Crystal; Case; Method; Result
gaseous SeH(vinyl); name: hydrido(vinyl)selenium; ωB97X-D3(BJ); "selenium–hydrogen distance (centre to ligand) 1.464 Å; selenium–carbon distance (centre to ligand) 1.894 Å; C–Se–H valence angle 95 deg"
gaseous SeHMe; -; PBE0-D3(BJ); "d_Se-H (central atom-ligand bond) 1.466 Å; d_Se-C (central atom-ligand bond) 1.948 Å; IAO charge on the central Se -0.02 e; Q_Bader of the central Se 0.17 e"
gaseous SeH(OH); -; PBE0-D3(BJ); "d_Se-H (central atom-ligand bond) 1.475 Å; d_Se-O (central atom-ligand bond) 1.800 Å; IAO charge on the central Se 0.27 e; Q_Bader of the central Se 0.58 e"
gaseous SeH(nPr); -; PBE0-D3(BJ); "d_Se-H (central atom-ligand bond) 1.467 Å; d_Se-C (central atom-ligand bond) 1.955 Å; IAO charge on the central Se -0.04 e; Q_Bader of the central Se 0.15 e"